DFT results

1. NbW3Te2S2Se4, 2D slab: DFT (r2SCAN) E_f -0.6 eV per atom
2. Ru9Hg3B2C in #164: AM05 magnetic moment 0.0 μ_B/atom
3. Hf3ZrTi2N6 in #2, V_N^{×} defect (next to 3 Hf, 1 Ti and 2 Zr), 24-atom supercell: DFT (PBEsol) average DOS within approximately ±0.4 eV of the Fermi level 0.372 states/eV per atom
4. Mn3Pd2Au in Cmmm, (010) surface, 18.1 Å film: DFT (PBEsol) surface formation energy 1.8 J m⁻²
5. rock-salt hafnium(IV) carbide, B_C defect, 1-in-16 replacement: DFT-LDA (remark: doubtful: it includes the strain energy of another functional's geometry) substitutional energy 1.3 eV
6. Zn3SSe2 in Cmc21, (100) surface, 11.7 Å film: PBE+D3(BJ) electron affinity (EA) 3.7 eV
7. ordered InSe0.75S0.25 in #156, Zn_In defect (site 4 of 4), 1-in-16 replacement: optB88-vdW (remark: doubtful) total spin magnetic moment of the cell 0.000 μ_B, maximum site-projected spin moment 0.000 μ_B
8. ordered Ge0.5Sn0.5S0.5Se0.5 in #160, (11-20)-oriented surface, 6.0-Å-thick slab: DFT (r2SCAN) valence band maximum below the vacuum level 5.1 eV
9. Cs2PtCl3I3 in #160, (11-20)-oriented surface, 12.1-Å-thick slab: SevenNet-l3i5 (machine-learned potential) surface formation energy 0.0 J m⁻²
10. elpasolite caesium silver indium chloride: r²SCAN+D3(BJ) (remark: doubtful: it includes the strain energy of another functional's geometry) E_f -1.7 eV per atom
11. silicon(IV) oxide (SiO2) in #141, (100)-oriented surface, 7.1-Å-thick slab: rigid-ion Morse (force field) surface formation energy 1.8 J m⁻²; vs experiment: SiO2 (amorphous): mean surface energy 0.26 J/m² (siloxane (Si-O-Si) surface)
12. TaTi3Si4 in Pmmm, neutral Si-on-Ta antisite, 32-atom cell, from the pure elements: PET-OMat-S (machine-learned potential) E_f 0.9 eV
13. CuPt-ordered InAs0.5Sb0.5: DFT (PBE) average DOS within approximately ±0.4 eV of the Fermi level 0.039 states/eV per atom
14. 2H-tungsten(IV) telluride, 2D slab, 1L: DFT-LDA electron affinity (EA) 3.9 eV
15. PtTe in #166, Pt_Te^{×} defect, 28-atom supercell: DFT (PBE) average DOS within approximately ±0.4 eV of the Fermi level 0.488 states/eV per atom
16. Cu3Au-type HfRh3, V_Hf^{×} defect, 32-atom supercell: DFT (PBE) mean radial displacement of the defect's first coordination shell (positive outward) -0.059 angstrom, greatest distance moved by any host atom 0.059 angstrom
17. WVO4 in #65: RPBE (remark: doubtful: it includes the strain energy of another functional's geometry) E_f -2.0 eV per atom
18. WVS3Se in #156, Sb_V defect, 1-in-4 replacement: DFT-LDA (remark: doubtful: it includes the strain energy of another functional's geometry) substitutional energy 4.6 eV
19. SnGe in F-43m, (110) surface, 8.6 Å film, hydrogen-capped: PBE+SOC electron affinity (EA) 3.7 eV
20. ordered Mg0.5Zn0.5Sn0.25Ge0.75O3 in #146: rigid-ion Morse (force field) Debye characteristic temperature from elastic data 568.9 K
21. W3S5Se in Cm, sheet, 2 layers: PBE+D3(BJ) cleavage energy 0.6 J m⁻²
22. CrTaN2 in #8, (010)-oriented surface, 4.1-Å-thick slab: DFT (PBEsol) (remark: not the ground state) surface formation energy 1.7 J m⁻²
23. CsCl-type caesium bromide, (110)-oriented surface, 12.0-Å-thick slab: PET-OMAD-S+D3(BJ) (machine-learned potential) surface formation energy 0.3 J m⁻²
24. TiWCo4 in #187: DFT-LDA average DOS within approximately ±0.4 eV of the Fermi level 1.506 states/eV per atom, spin polarization near the Fermi level -4.54 %, maximum site-projected spin moment 0.765 μ_B
25. hexagonal niobium disilicide, As_Si defect, doped with 16.7% arsenic: DFT (PBE) average DOS within approximately ±0.4 eV of the Fermi level 0.318 states/eV per atom
26. YAuGe in #186: DFT (PBEsol) E_f -0.9 eV per atom
27. Al2CTe in #160, (11-20)-oriented surface, 3.6-Å-thick slab: DFT-LDA valence band maximum below the vacuum level 5.2 eV
28. In3Al2GaN6 in #8, (010)-oriented surface, 10.0-Å-thick slab: DFT (PBEsol) surface formation energy 1.6 J m⁻²
29. NiPS3 in C2/m, sheet, 2 layers: DFT (r2SCAN) (remark: not the ground state) electron affinity (EA) 4.9 eV
30. WMoSi4 in Cmme: PET-OMat-S (machine-learned potential) G_Hill 159.2 GPa, VRH-averaged elastic modulus E 380.8 GPa, Poisson's ratio νH in the Hill approximation 0.196, polycrystalline longitudinal elastic wave velocity vl 7.271 km s⁻¹, vt (polycrystal) 4.471 km s⁻¹, Debye characteristic temperature from elastic data 615.0 K
31. OsPt4 in R-3m, neutral Pt vacancy (next to 12 Pt), 35-atom cell, Pt-rich: MACE-MPA-0 (machine-learned potential) E_f 1.0 eV
32. ordered Fe2Al0.5Ga0.5O4 in #216: DFT (PBE) (remark: doubtful: it includes the strain energy of another functional's geometry) mixing enthalpy with respect to Fd-3m Fe2AlO4 and Fd-3m Fe2GaO4 0.358 meV atom⁻¹